DFT results

Formula & Space group & System & Theory & Remark & Result \\
\hline
3C-SiC & - & Mg$_{\mathrm{C}}$, neutral, Mg relaxed off-center, resembling a vacancy-interstitial pair & r2SCAN + T-matrix and Boltzmann transport & this method missed its lab check; may not be converged in the phonon mesh; rough, as it's largely extrapolated to long waves & lattice thermal conductivity κ$_L$ (300 K, 1e21 defects/cm³) 75.2 W/(m K) \\
w-AlN & - & Ni$_{\mathrm{Al}}$, charge state -1, 2 unpaired electrons, free-carrier scattering neglected, defect concentration 1 × 10²⁰ cm⁻³, directionally averaged & HSE06 (partly with r2SCAN force constants) + T-matrix and Boltzmann transport & the same calculation in r2SCAN missed its lab check on dopants that give free carriers; the defect's scattering is probably a little low; leaves out scattering by the defect's spin or reorientation; from a small supercell, whose images affect the defect strongly; the force constants are rough & lattice thermal conductivity at 300 K with a boundary scattering length of 20 nm 28.4 W/(m K); lattice thermal conductivity at 300 K with a boundary scattering length of 100 nm 56.2 W/(m K); lattice thermal conductivity at 300 K with a boundary scattering length of 1000 nm 82.7 W/(m K) \\
cubic In$_2$O$_3$ & - & Zn$_{\mathrm{In}}$, C2 In site, charge state +3, 2 unpaired electrons, phonon scattering by free carriers neglected, 1e20 cm⁻³ defects & HSE06 (partly with r2SCAN force constants) + T-matrix and Boltzmann transport & the same calculation in r2SCAN missed its lab check on dopants that give free carriers; leaves out scattering by the defect's spin or reorientation; rough, as an atom is too loosely held to be harmonic & κ$_L$ (300 K, defect mass perturbation only) 12.5 W/(m K) \\
α-Ga2O3 & R-3c & B on Ga's site, charge +4, B relaxed off the site, no free-carrier scattering, 1e20 defects/cm³, averaged over directions & r2SCAN + T-matrix and Boltzmann transport & this method missed its lab check on dopants that give free carriers; rough, as an atom is too loosely held to be harmonic & κ$_L$ (300 K, defect mass perturbation only) 15.8 W/(m K) \\
rutile SnO2 & P42/mnm & Fe on Sn's site, charge -1, 5 unpaired electrons, no free-carrier scattering, 1e20 defects/cm³, averaged over directions & PBEsol (partly with r2SCAN force constants) + T-matrix and Boltzmann transport & the same calculation in r2SCAN missed its lab check on dopants that give free carriers; leaves out scattering by the defect's spin or reorientation & κ$_L$ (300 K, defect mass perturbation only) 35.0 W/(m K) \\
C & Fd-3m & Mg on C's site, neutral, 2 unpaired electrons, 1e20 defects/cm³ & HSE06 (partly with r2SCAN force constants) + T-matrix and Boltzmann transport & the same calculation in r2SCAN missed its lab check; leaves out scattering by the defect's spin or reorientation; rough, as its spin state depends on the k-points; rough, as a distortion around the defect is nearly unstable & κ$_L$ (300 K, defect mass perturbation only) 1380 W/(m K); κ$_L$ (300 K, defect IFC perturbation only) 323 W/(m K) \\
wurtzite ZnO & P6$_3$mc, No. 186 & Ag$_{\mathrm{Zn}}$, charge state -1, free-carrier scattering neglected, defect concentration 1 × 10²⁰ cm⁻³, directionally averaged & r2SCAN + T-matrix and Boltzmann transport & this method missed its lab check on dopants that give free carriers; the defect's scattering is probably a little low; rough, as an atom is too loosely held to be harmonic & lattice thermal conductivity at 300 K with a boundary scattering length of 20 nm 8.94 W/(m K); lattice thermal conductivity at 300 K with a boundary scattering length of 100 nm 15.2 W/(m K); lattice thermal conductivity at 300 K with a boundary scattering length of 1000 nm 21.1 W/(m K) \\
zincblende GaAs & F-43m, No. 216 & Sn$_{\mathrm{As}}$, charge state +1, 2 unpaired electrons, free-carrier scattering neglected, defect concentration 1 × 10²⁰ cm⁻³ & r2SCAN + T-matrix and Boltzmann transport & this method missed its lab check on dopants that give free carriers; leaves out scattering by the defect's spin or reorientation; rough, as its electronic state depends on the k-points; sensitive to a small gap between the defect's levels & κ$_L$ (300 K, defect mass perturbation only) 37.9 W/(m K) \\